* free-standing (001) slab of polar orthorhombic (Pca21) ZrO$_{2}$ with 6 cation layers, c as the polar axis, uptake of 1 H$_{2}$O per surface plus transfer of 1 H⁺ from the positive to the negative surface, cell area 27 Å²: r2SCAN+rVV10 (remark: the same calculation in HSE06 missed its lab check; sensitive to the arrangement of H; the k-mesh can miss a band edge) ionization energy from the bulk VBM at the positive polar surface 6.79 eV, ionization energy from the bulk VBM at the negative polar surface 5.82 eV
* free-standing (100) slab of tetragonal (P42/nmc) HfO$_{2}$ with 8 cation layers, indices referred to a 3.6 × 3.6 × 5.2 Å cell, 3 O adsorbed as peroxide per 37 Å² surface cell on each side: r2SCAN+rVV10 (remark: the same calculation in HSE06 missed its lab check; it may have no barrier to the lower form; only metastable; the k-mesh can miss a band edge) ionization energy from the bulk VBM at the surface with the higher vacuum level 9.05 eV, ionization energy from the bulk VBM at the surface with the lower vacuum level 8.65 eV